Calculated properties

Calculations on Sc₆Ru₅Fe (Immm) with LDA yield an electronic density of states near the Fermi level (within about 0.4 eV) of 0.949 states/eV per atom, a near-EF spin polarization of -30.27 % and a max. atomic spin moment ms of 1.750 μ_B.

Calculations on the (001) surface of Hf3Ni2Zn9 (Immm) (10.9 Å film) with r²SCAN yield a calculated bandgap energy of 0.00 eV.

With r2SCAN+rVV10, we obtain for a 2D form of CrPd₂O₆ (C2/m) (3 layers) a magnetic moment per atom of 0.22 Bohr magnetons per atom.

With LDA, we obtain for Nb on the Ta site (NbTa) in TiTaGe (I4/mmm) (1 in 10) (remark: doubtful: it includes the strain energy of another functional's geometry) a substitution energy E_sub of -0.18 eV.

Calculations on a sheet of CdCl2 (R-3m) (2 layers) with rev-vdW-DF2 (remark: doubtful) yield a hole effective mass (harmonic mean over directions) of 1.133 m_e.

Calculations on a neutral Ge-on-As antisite (5-fold site) in La2Ir4GeAs3 (P-4m2) (30-atom cell) with r²SCAN yield a mean radial shift ⟨Δr⟩ of the defect's first neighbours (negative if inward) of 0.015 angstrom and a maximum host-atom displacement Δr_max of 0.022 angstrom.

With SevenNet-l3i5 (machine-learned potential), we obtain for AcLaTl₂Te₄ (P2/m) an incompressibility of 26 GPa.

Calculations on La₃Co₂Ni₄ (C2/m) with r²SCAN yield a shortest nearest-neighbor distance of 2.271 angstrom.

Calculations on a neutral S vacancy (VS) (next to 2 Mo and 1 W) in WTiMo₂S₈ (Pmm2) (24-atom cell) with rVV10 yield an electronic density of states near the Fermi level (within about 0.4 eV) of 0.415 states/eV per atom.

Calculations on CdZn₄Se₄Te(100) (I4̄m2) (6.2 Å film) with mBEEF (remark: doubtful: it includes the strain energy of another functional's geometry) yield a surface formation energy of 0.34 J/m^2.

With HSE06, we obtain for SrCaNI(112̄0) (R3̄m) (3.9 Å film) a surface formation energy of 0.32 J/m^2.

With PET-MAD-S 1.6 (machine-learned potential), we obtain for Hf on the Sr site (HfSr) in SrMgAuAg (R3m) (1 in 13) a substitution energy E_sub of 1.71 eV.

With HISS, we obtain for a 2D form of WMoS₃Se a calculated max. energy gap near EF of 2.293 eV and a calculated ε(lowest unoccupied) − ε(highest occupied) of 2.293 eV.

With r²SCAN, we obtain for La₄Hf₂TiO₁₂ (R3̄) a formation energy of -3.82 eV/atom.

Calculations on BaPtGa (P4/nmm) with GGA-PBEsol yield an electronic density of states near the Fermi level (within about 0.2 eV) of 0.689 states/eV per atom.

Calculations on neutral interstitial C (Cᵢ) in TaRu₃Si₂ (P4/mmm) (24-atom cell, from the pure elements) with HSE06 (remark: doubtful: it includes the strain energy of another functional's geometry) yield an energy of formation of -0.93 eV.

With HSE06, we obtain for Pb₅CdSe₃Te₃ (P1) a calculated max. energy gap near EF of 1.044 eV and a calculated ε(lowest unoccupied) − ε(highest occupied) of 1.044 eV.

With PET-OMat-S (machine-learned potential), we obtain for CsRb₃Cu₂As₂ (Pm) a Hill-averaged shear modulus GH of 7.61 GPa, a Hill-averaged Young's modulus of 19.80 GPa and a VRH Poisson's ratio of 0.301.

Calculations on Sc₃CuZn₃Si₂ (P6̄2m) with GGA-PBEsol yield a formation energy of -0.63 eV/atom.

Calculations on Cs₂SeTe₂ (Cmc2₁) with r²SCAN yield a formation energy of -0.90 eV/atom.

Calculations on the (010) surface of Hf3NbCN2 (Imm2) (6.8 Å film) with GGA-PBEsol yield an electronic density of states near the Fermi level (within about 0.2 eV) of 0.430 states/eV per atom.

With PET-OMAD-S (machine-learned potential), we obtain for YScPd2Ga2 (P-3m1) a Hill-averaged shear modulus GH of 33.77 GPa, a Hill-averaged Young's modulus of 90.87 GPa, a C11 of 190.2 GPa, a C12 of 108.5 GPa, a C13 of 63.10 GPa and a C33 of 102.5 GPa.

With GGA-PBEsol, we obtain for ordered In₀.₅Ga₀.₅As(112̄0) (R3̄m) (9.6 Å film) an electronic density of states near the Fermi level (within about 0.2 eV) of 0.212 states/eV per atom.

Calculations on a 2D form of TaBSe (R3̄m) (1 layer) with HSE06+D3(BJ) yield a calculated bandgap energy of 0.00 eV.